DFT results

Formula, Space group, Case, Functional, Result
CrOF, #31, -, r²SCAN+U, net magnetic moment μ 0.00 μ_B/atom
Ta(BF4)F4, C2/m, -, r²SCAN+rVV10, enthalpy of formation -3.26 eV atom⁻¹
lithium indium diselenide, #166, -, G0W0 with the Wannier-Mott model (from r²SCAN), energy of the lowest-lying direct excitonic state at the G₀W₀+BSE level 2.21 eV
Li3Fe2SbO6, #8, "double counting: following, bands: pbesol, kelvin: 600", "PBEsol+DMFT at 600 K, paramagnetic", "calculated energy gap of the paramagnetic state from dynamical mean-field theory 2.1 eV; DMFT long-time local moment along one axis in the paramagnetic state, maximum over sites 3.86 μ_B; largest equal-time local moment ⟨m_z²⟩^(1/2) from dynamical mean-field theory (DMFT) 3.88 μ_B"
CuRuO5, C2/c, -, r²SCAN+rVV10, average volume per atom 13.6 A^3/atom
CrSeAt, #59, -, r²SCAN+rVV10, modulus of rigidity 20 GPa; Young modulus 49 GPa
TiWFe3Be, P63mc, -, PBEsol, average volume per atom 11.5 A^3/atom
L12 Fe3Ge, -, (221)-oriented surface, r²SCAN+rVV10, surface formation energy 2.28 J/m²